Simulation summary

trivalent Ge center back-bonded to two Ge atoms and one O atom near the Ge(001)/GeO2 interface, 0.9 Å into the Ge from interface 1, total charge 0, reaction: Ge-F + H2O → Ge-OH + HF by DFT-HSE06 (remark: one path at one site in one model; not checked against measurements) → energy of the reaction's starting structure, taking the isolated uncharged passivated site plus H2O in vacuum as zero 0.06 eV, energy of the reaction end point, taking the isolated charge-neutral passivated site plus H2O(g) as zero 0.15 eV